Computed values

Crystal	Case	Functional	Remark	Quadrupole coupling C_Q of ⁷¹Ga [MHz]	Field-gradient asymmetry η
amorphous InGaZnO4	Ga atom (bonded to 5 O; 2.46 Å from the defect) at interstitial H (charge -1; as a hydroxyl; nearest metals Ga at 2.4 Å, Ga at 2.5 Å, Zn at 2.8 Å, Ga at 2.9 Å and Ga at 3.1 Å)	r²SCAN	such values missed their lab check; a learned potential made the glass; metals trap two of the electrons, and in HSE06 such forms are almost never as stable as charge +1	-18.1	0.48